Computed values

- hydrogen interstitial defect in amorphous In-Hf-Zn oxide of metal composition In:Hf:Zn = 3:1:2, realization no. 4 of the 145-atom cell: HISS (remark: a learned potential made the glass; not checked against measurements) depth of the (+1/-1) level below the conduction band edge with each charge state at its most stable site and only the hydride counted at -1 -0.19 eV, CTL (+1/-1) depth from the CBM, most stable site at each charge -0.12 eV
- N on O's site in amorphous In-Ga-Zn oxide (In:Ga:Zn = 2:3:1), at an O site originally bonded to Ga at 1.98 Å, In at 2.14 Å, In at 2.20 Å, In at 2.28 Å: hybrid DFT (HSE06) (remark: a learned potential made the glass; not checked against measurements, and a related check on crystals missed; the RPA puts such levels lower in energy; one site in one model) E_CBM - E(+/-) 0.51 eV
- H_i defect in amorphous In-W oxide, cation ratio In:W = 14:1, realization no. 4 of the 156-atom cell: HISS (remark: a learned potential made the glass; not checked against measurements) CTL (+1/-1) depth from the CBM, most stable site at each charge -0.38 eV
- amorphous InGaZnO4 with one O atom replaced by Cl, O site, original bond lengths 1.83 Å (Ga), 1.93 Å (Zn), 1.96 Å (Zn): DFT (r2SCAN) (remark: a learned potential made the glass; not checked against measurements; one site in one model; one of its charges may have a lower form; includes a lasting rearrangement of the glass; in a larger cell the conduction band may take its electrons) E_CBM - E(+/-) -1.71 eV